Computed values

formula & space group & case & theory & result \\
\hline
YbHfO$_{3}$ & Pnma & temperature: 300, mass of: Hf, mass: 45.0 & Boltzmann equation in r2SCAN, with Hf's mass set to 45 & coherence fraction κ$_{C}$/(κ$_{P}$ + κ$_{C}$) at room temperature from r2SCAN BTE calculations with one element's mass modified 9 %; 4-phonon to total scattering rate ratio τ$_{4ph}$⁻¹/τ$_{tot}$⁻¹ for heat-carrying modes with one element's mass rescaled (phonon BTE, r2SCAN, 300 K) 15 %; phonon mean free path at 50% cumulative lattice thermal conductivity at room temperature (BTE, r2SCAN, one element's mass changed) 76.9 nm \\
spinel Y$_{2}$CdS$_{4}$ & Fd-3m & temperature: 300, mass of: Cd, mass: 24.3 & Boltzmann equation in r2SCAN, with Cd's mass set to 24.3 & coherence fraction κ$_{C}$/(κ$_{P}$ + κ$_{C}$) at room temperature from r2SCAN BTE calculations with one element's mass modified 5 %; 4-phonon to total scattering rate ratio τ$_{4ph}$⁻¹/τ$_{tot}$⁻¹ for heat-carrying modes with one element's mass rescaled (phonon BTE, r2SCAN, 300 K) 9 %; phonon mean free path at 50% cumulative lattice thermal conductivity at room temperature (BTE, r2SCAN, one element's mass changed) 111.1 nm; a-axis lattice thermal conductivity κ$_{lat}$ at room temperature with mass substitution on one element (r2SCAN, phonon BTE) 7.09 W/(m K); κ$_{l}$,b (300 K, BTE, r2SCAN, mass substitution on one element) 7.09 W/(m K); phonon thermal conductivity in the c direction at room temperature from the BTE with r2SCAN force constants and one element assigned a different mass 7.09 W/(m K) \\
La$_{3}$AgSiSe$_{7}$ & P6$_{3}$ & temperature: 300, mass of: Ag, mass: 63.5 & Boltzmann equation in r2SCAN+rVV10, with Ag's mass set to 63.5 & coherence fraction κ$_{C}$/(κ$_{P}$ + κ$_{C}$) at room temperature from r2SCAN BTE calculations with one element's mass modified 11 %; 4-phonon to total scattering rate ratio τ$_{4ph}$⁻¹/τ$_{tot}$⁻¹ for heat-carrying modes with one element's mass rescaled (phonon BTE, r2SCAN, 300 K) 6 %; phonon mean free path at 50% cumulative lattice thermal conductivity at room temperature (BTE, r2SCAN, one element's mass changed) 28.7 nm \\